SeTe (C2) / PBEsol / cell volume per atom: 27.7 Å³/atom